Computed values

Calculations on a neutral S vacancy (site 1 of 2) in NiPS3 [C2/m] (30-atom cell, from the pure elements) with PET-OMat-S (machine-learned potential) (remark: doubtful: it includes the strain energy of another functional's geometry) yield a formation energy of 0.52 eV.

With HSE06@PBE, we obtain for the SnGeSeTe (11$\bar{2}$0) surface [R3m, no. 160] (6.3 Å thin film) a calculated band gap of 0.72 eV.

Calculations on CoFeSc$_2$O$_6$ [R3, no. 146] with PBEsol+U yield a largest spin moment on one atom of 4.252 μB.

With GGA-PBE, we obtain for In2AlSbAs2 [P3m1] a calculated band gap of 0.00 eV.

With LDA, we obtain for the Mo$_2$W (0001) surface [P$\bar{3}$m1, no. 164] (13.6 Å thin film) a density of states within about 0.2 eV of the Fermi level of 0.817 states/eV per atom.

With GGA-PBEsol, we obtain for the PdPt$_3$Mo$_2$ (110) surface [Pmm2, no. 25] (9.0 Å thin film) a density of states within about 0.2 eV of the Fermi level of 0.696 states/eV per atom.

Calculations on the omega-phase Ti (0001) surface (10.4 Å thin film) with GGA-PBE yield a calculated band gap of 0.00 eV. In the lab, bulk Ti (hexagonal) shows a band gap of 0 eV (a metal, no gap).

With PBE+D3(BJ), we obtain for the GaInO$_3$ II (10$\bar{1}$0) surface (8.6 Å thin film) an ionization potential of 6.01 eV.

With PET-OMAD-S (machine-learned potential), we obtain for the (100) surface of Si2CN4 [Aea2] (11.1 Å film) a surface energy of 1.27 J/m².

With GGA-PBEsol, we obtain for a germanium-for-platinum substitution in PtLiF$_6$ [R$\bar{3}$, no. 148] (1 out of 4) (remark: doubtful) a density of states within about 0.4 eV of the Fermi level of 0.590 states/eV per atom.

With rev-vdW-DF2, we obtain for a sheet of 2H-WTe$_2$ [P6$_3$/mmc, no. 194] (2 ML) an ionization potential of 4.83 eV.

With PBE+D3(BJ), we obtain for Zn$_2$Sn$_3$MgO$_6$ [Pm, no. 6] a lattice constant a of 4.975 Å, a lattice constant b of 3.334 Å and a lattice constant c of 11.34 Å.

With PET-OMAD-S (machine-learned potential), we obtain for the NiAs-type CuSn (10$\bar{1}$0) surface [P6$_3$/mmc, no. 194] (3.6 Å thin film) a surface energy of 0.79 J/m².

Calculations on an indium-for-zinc substitution (next to 3 S and 1 Se) in Zn$_2$SSe [R3m, no. 160] (1 out of 14) with GGA-PBEsol yield a lattice constant a of 3.941 Å, a lattice constant c of 19.14 Å, a mean distance from the doped site to its 4 nearest neighbours of 2.659 Å and a change in volume per atom of 3.138 %.

Calculations on a sheet of VMoS$_3$Te [Pm, no. 6] (2 ML) with PBE+D3(BJ) (remark: doubtful: the average over energy may be far from the value at the Fermi level itself, and can even change the other way) yield a density of states within about 0.2 eV of the Fermi level of 0.654 states/eV per atom.

With r²SCAN, we obtain for a neutral S vacancy in anhydrite (CaSO4) [Cmcm] (36-atom cell) a net spin moment of the cell of 6 μB and a largest spin moment on one atom of 1.292 μB.

Calculations on a neutral single vacancy in gray Se (27-atom supercell, referenced to the pure elements) with r²SCAN+D4 (remark: doubtful: it includes the strain energy of another functional's geometry) yield a formation energy of 1.40 eV.

With GGA-PBEsol, we obtain for the TiHfN$_2$ (110) surface [P4/mmm, no. 123] (8.8 Å thin film) a mean distance to the nearest neighbour of 2.101 Å, a distance between the film's outermost nuclei of 6.686 Å and a shortest distance between two atoms of 2.002 Å.

With GGA-PBEsol, we obtain for the (010) surface of Ta2O5 [Pmmn] (6.5 Å film) an electron affinity of 3.78 eV. In experiments on Ta2O5 (phase not stated), the electron affinity is 3.3 eV.

With GGA-PBEsol, we obtain for AlY$_3$N$_4$ [P$\bar{4}$3m, no. 215] a lattice constant a of 5.014 Å, a density of 4.608 g/cm³, a mean distance to the nearest neighbour of 2.076 Å and a mean distance from Y to its 4 nearest neighbours of 2.244 Å.

With r²SCAN, we obtain for a sheet of MoWSe$_4$ [Pmma, no. 51] (3 ML) an ionization potential of 5.10 eV.

Calculations on Si2CGe [P3m1] with r²SCAN yield a density of states within about 0.4 eV of the Fermi level of 0.122 states/eV per atom.

With PW91, we obtain for YSb [Immm, no. 71] a density of states within about 0.4 eV of the Fermi level of 0.163 states/eV per atom.

Calculations on neutral antisite mercury on the zinc sublattice in ZnHgS$_2$ [P3m1, no. 156] (36-atom simulation cell) with r²SCAN yield a calculated widest gap near the Fermi level of 0.742 eV and a calculated gap between filled and empty levels of 0.742 eV.